First-principles data

In2PtBi2 [C2/c, No. 15] ((001)-plane biaxial strain: +2.4%) was studied in PET-OMat-S (machine-learned potential), where its energy relative to the unstrained structure equals 6.207 meV atom⁻¹ and its mean in-plane stress σ_∥ (positive = tensile) equals 1.500 GPa.
Within MACE-MPA-0 (machine-learned potential), Mo4Cr4CN7 [P3m1, No. 156] ((0001) biaxial strain, ε_∥ = +2%, ε_⊥ = 0) is found to have an energy relative to the unstrained structure of 18.11 meV atom⁻¹ and a mean in-plane stress σ_∥ (positive = tensile) of 14.76 GPa.
Within MACE-MPA-0 (machine-learned potential), a two-dimensional (2D) nanosheet of BiInSe3 (+3% in-plane biaxial strain) is found to have an energy relative to the unstrained structure of 13.51 meV atom⁻¹ and a mean in-plane 2D stress (positive = tensile) of 2.337 N/m.
Within PBE+D3(BJ), MgZn2O3 [P3m1, No. 156] ((0001)-plane biaxial strain: -0.75%) is found to have an energy relative to the unstrained structure of 1.120 meV atom⁻¹ and a mean in-plane stress σ_∥ (positive = tensile) of -1.850 GPa.